Calculated properties

Ir2BiAsS2 [No. 4] / DFT-PBEsol / formation energy per atom: -0.42 eV/atom
Mg2CdHg5Se2Te6 [No. 1] / DFT-PBEsol (remark: doubtful: it relaxed to a cell whose proportions differ from the given one's by over 8%) / formation energy per atom: -0.34 eV/atom
Li3MnO4 [Pmn21] / r2SCAN+rVV10 / formation energy per atom: -2.11 eV/atom
Fe12Ir2AlSn [P2/m] / TM (remark: doubtful: it includes the strain energy of another functional's geometry) / formation energy per atom: -0.05 eV/atom
InAlPAs [No. 25] / DFT-HSE06 / formation energy per atom: -0.49 eV/atom
Ba4SbI5 [C2/m] / r2SCAN+rVV10 (remark: doubtful: it includes the strain energy of another functional's geometry) / formation energy per atom: -2.07 eV/atom
Ta2Ti3WMo10 [No. 47] / DFT-HSE06 (remark: doubtful: it includes the strain energy of another functional's geometry) / formation energy per atom: -0.10 eV/atom
Ca3MgS4 [No. 65] / DFT-r2SCAN / formation energy per atom: -2.23 eV/atom
Pt2GeSi [No. 26] / MACE-MPA-0 (machine-learned potential) / formation energy per atom: -0.58 eV/atom
Mo3VTeSSe6 [No. 6] / r2SCAN-L (remark: doubtful: it includes the strain energy of another functional's geometry) / formation energy per atom: -0.69 eV/atom
Nb8MnReMo2 [No. 12] / DFT-r2SCAN / formation energy per atom: -0.12 eV/atom
Na3LiRu4O8 [C2/m] / DFT-r2SCAN / formation energy per atom: -1.21 eV/atom